strontium iron niobate in C2/m, monoclinic by GGA-PBEsol (remark: not the ground state) -> average distance from the Fe site to its 6 nearest neighbors 2.007 Å
Co3FeSe4S4 in C2/m by r2SCAN+rVV10 -> average distance from the Fe site to its 6 nearest neighbors 2.328 Å